Simulation summary

tetragonal RbCuAlN₂ [No. 115], +1% biaxial strain in the (001) plane; DFT-PBE (remark: doubtful); strain perpendicular to the (001) plane: -0.410 %
tetragonal PZT 50/50 (Pb₂ZrTiO₆) [No. 99], -2.4% biaxial strain in the (001) plane; DFT-PBEsol; strain perpendicular to the (001) plane: 5.643 %
Mo₅B₂Si (T2), +1.2% biaxial strain in the (001) plane; DFT-r2SCAN; strain perpendicular to the (001) plane: -1.100 %
tetragonal Fe₂Pt₃Pd₃ [No. 99], +2.4% biaxial strain in the (001) plane; DFT-PBEsol; strain perpendicular to the (001) plane: -3.056 %
tetragonal Fe₂CoPd [No. 123], -2.4% biaxial strain in the (001) plane; DFT-PBE; strain perpendicular to the (001) plane: 3.106 %
CoNiSi4 [P4/mmm], -4.5% biaxial strain in the (001) plane; DFT-PBEsol; strain perpendicular to the (001) plane: 6.050 %
chalcopyrite CuBS₂, -0.5% biaxial strain in the (001) plane; DFT-PBEsol (remark: doubtful); strain perpendicular to the (001) plane: 0.540 %
tetragonal In₃PAs₂ [No. 119], -1.5% biaxial strain in the (001) plane; DFT-PBEsol; strain perpendicular to the (001) plane: 1.672 %
Li2FeTe2 [P-4m2], +1% biaxial strain in the (001) plane; DFT-PBE (remark: not the ground state); strain perpendicular to the (001) plane: -0.902 %
tetragonal CoAgAl₂ [No. 123], -3.6% biaxial strain in the (001) plane; DFT-PBEsol; strain perpendicular to the (001) plane: 5.907 %
stannite-type Cu₂ZnGeTe₄, +1.6% biaxial strain in the (001) plane; DFT (LDA); strain perpendicular to the (001) plane: -1.962 %
tetragonal Cs₂PbSnI₆ [No. 83], -2% biaxial strain in the (001) plane; DFT-PBEsol; strain perpendicular to the (001) plane: 0.968 %
tetragonal Nb₃Mo₃C₄ [No. 99], -0.8% biaxial strain in the (001) plane; DFT-r2SCAN; strain perpendicular to the (001) plane: 0.499 %
WMoCuAl5 [P4/mmm], +1.6% biaxial strain in the (001) plane; DFT-PBE (remark: doubtful); strain perpendicular to the (001) plane: -0.727 %
tetragonal HfTiN₂ [No. 123], +1% biaxial strain in the (001) plane; DFT-PBEsol; strain perpendicular to the (001) plane: -0.454 %
CuAu-ordered GaAlAs₂, -1% biaxial strain in the (001) plane; DFT-PBE; strain perpendicular to the (001) plane: 0.895 %